Calculated properties

r²SCAN+rVV10 predicts that Cu3TaTe4 (space group P-43m) has a G-modulus of 25 GPa and an E-modulus of 61 GPa.